Within HSE06//r2SCAN+rVV10, the removal of one surface atom as SiBr4(g) on Br adsorbed on clean Si(111)-2×2 (adatom and rest-atom structure), 5.2 atoms/nm² (1.53 nm² cell) (remark: not checked against measurements; a rebuilt layer, which a real surface needn't reach; an upper bound) is found to have a lowest removal energy found among the sites, with any ligands supplied by the surface of 4.93 eV.
Within HSE06//r2SCAN+rVV10, the removal of one surface atom as SiH(g) on initially bare 4H-SiC(11-20), after adsorbing 14.9 H per nm² (1.07 nm² cell) (remark: not checked against measurements; an upper bound) is found to have a lowest removal energy found among the sites, with any ligands supplied by the surface of 9.32 eV.
Within RPBE//r2SCAN+rVV10, the removal of one surface atom as GeCl(g) on Ge(100) 2×1 with both atoms of every dimer bearing one H, and Cl in place of 6.3 H per nm² (1.28 nm² cell) (remark: not checked against measurements; an upper bound) is found to have a lowest removal energy found among the sites, with any ligands supplied by the surface of 3.30 eV.